First-principles data

Task: estimate the scalar-relativistic ωB97M-V result for the iron–rhenium neutral-atom pair in isolation (state: lowest found, energy reference: free atoms) (remark: not checked against measurements; lacks spin-orbit coupling, which matters here).
Answer: interaction energy (1 Å apart) 129.8 eV, interaction energy (1.1 Å apart) 76.00 eV, interaction energy (1.2 Å apart) 43.93 eV, interaction energy (1.3 Å apart) 25.04 eV, interaction energy (1.4 Å apart) 14.15 eV and interaction energy (1.5 Å apart) 8.067 eV

Q: What does HSE06 on r2SCAN geometries give for a Ga atom (bonded to 4 O; 3.04 Å from the defect) at an O vacancy holding one H (charge +1; as H on metal; the missing O was bonded to 3 Ga; nearest metals Ga at 1.8 Å, Ga at 2.0 Å, Ga at 2.9 Å, Ga at 3.0 Å and Ga at 3.4 Å) in amorphous Ga2O3 (remark: such values missed their lab check; a learned potential made the glass)?
A: The quadrupole coupling C_Q of ⁷¹Ga is -20.6 MHz.